{"compound": "SnSiS₄", "space_group": "P2/m", "method": "PBE+D3(BJ)", "reciprocal of the direction-averaged inverse hole effective mass [m_e]": 0.628}